formula, system, theory, remark, electric quadrupole coupling constant C_Q of the O-17 nucleus [MHz]
amorphous InGaZnO4 (cooled at 3 K/ps), "O atom (bonded to 3 In and 1 Zn; 2.95 Å from the defect) at interstitial H (charge -1; as a hydroxyl; nearest metals Zn at 2.5 Å, Ga at 2.7 Å, Ga at 2.8 Å, Zn at 2.8 Å and In at 2.9 Å)", HSE06 on r2SCAN geometries, "such values missed their lab check; a learned potential made the glass; metals trap two of the electrons, and in HSE06 such forms are almost never as stable as charge +1; the sign means little, as η is near 1", -1.53